Calculated properties

GaNi2Si (P4/mmm, No. 123) | DFT-r2SCAN | ΔHf: -0.4 eV/atom
GaHfNiPd (F-43m, No. 216) | DFT-PBEsol | ΔHf: -0.6 eV/atom
HfSc3Zn4 (P4/mmm, No. 123) | DFT-HSE06 | ΔHf: -0.3 eV/atom
LaNiP2Ru (I-4m2, No. 119) | DFT-r2SCAN | ΔHf: -1.1 eV/atom
N3Ti2Zr4 (Cm, No. 8) | LAK (remark: doubtful: it includes the strain energy of another functional's geometry) | ΔHf: -1.2 eV/atom
Au3Cu4InSn4 (I-42m, No. 121) | LAK (remark: doubtful: it includes the strain energy of another functional's geometry) | ΔHf: 0.1 eV/atom
CCu2LaRu2 (P4/mmm, No. 123) | DFT-r2SCAN | ΔHf: -0.1 eV/atom
ordered Mg0.25Cd0.75Se0.25Te0.25S0.5 (Amm2, No. 38) | DFT-PBEsol | ΔHf: -0.7 eV/atom
BiCaIO2 (I4mm, No. 107) | DFT-r2SCAN | ΔHf: -2.1 eV/atom
BrS2Sb2ScSe2 (C2/m, No. 12) | r2SCAN+D3(BJ)-ATM (remark: doubtful: it includes the strain energy of another functional's geometry) | ΔHf: -1.0 eV/atom
Hf2MgTi (P4/mmm, No. 123) | MACE-MPA-0 (machine-learned potential) | ΔHf: 0.0 eV/atom
CdPb3SSe2Te (Cm, No. 8) | rev-vdW-DF2 | ΔHf: -0.4 eV/atom
Lu2S3 (lutetium(III) sulfide) (Pnma, No. 62) | r2SCAN+D3(BJ) | ΔHf: -2.4 eV/atom
BaHMgP (P6_3mc, No. 186) | LDA+SOC (remark: doubtful: it includes the strain energy of another functional's geometry) | ΔHf: -0.9 eV/atom
Zr2Cu2GeSiAs2 (P-4m2) | PET-MAD-S 1.6 (machine-learned potential) | ΔHf: -0.7 eV/atom
CuRh (R-3m, No. 166) | DFT-PBEsol | ΔHf: 0.1 eV/atom